r2SCAN+rVV10 with HSE06 band edges predicts that ZrSe2 monolayer in contact with ZrN(100) (remark: this method failed a lab check: a barrier's change between two contacts, against spectra) has an n-type SBH of 0.185 eV and a p-type SBH of 0.857 eV.
r2SCAN with HSE06 band edges predicts that Os on AlAs(110) (remark: this method failed a lab check: a barrier's change between two contacts on one III–V crystal; this method failed a lab check: a barrier's change between two nitrides or other such compounds on Si or Ge) has an n-type SBH of 0.887 eV and a p-type SBH of 1.11 eV.
r2SCAN+rVV10 with HSE06 band edges gives hexagonal Ta2AlC(0001) on top of cubic Ge(110), coincidence cell 2 (remark: this method failed a lab check: a barrier's change between two metals on one substrate) an n-type SBH of 0.400 eV and a p-type SBH of 0.271 eV.
r2SCAN+rVV10 with HSE06 band edges predicts that the rock salt-structured BaO(001)–Ir(001) interface has an n-type SBH of 1.90 eV.
r2SCAN with HSE06 band edges predicts that the V–InP(001) interface (remark: this method failed a lab check: a barrier's change between two contacts on one III–V crystal; this method failed a lab check: a barrier's change between two nitrides or other such compounds on Si or Ge) has an n-type SBH of 0.471 eV and a p-type SBH of 0.865 eV.
r2SCAN+rVV10 with HSE06 band edges gives the wurtzite-structured BeO(11−20)–Be(0001) interface an n-type SBH of 5.15 eV.
r2SCAN+rVV10 with HSE06 band edges predicts that the wurtzite-structured BeO(11−20)–Nb(110) interface has an n-type SBH of 4.64 eV.
Experiment gives Al on CdSe a Schottky barrier for electrons of 0.98 eV (evaporated film, capacitance measurements). r2SCAN with HSE06 band edges gives the Al–CdSe(0001) interface (remark: this method failed a lab check: a barrier's change between two contacts on one III–V crystal; this method failed a lab check: a barrier's change between two nitrides or other such compounds on Si or Ge) an n-type SBH of -0.377 eV and a p-type SBH of 1.79 eV.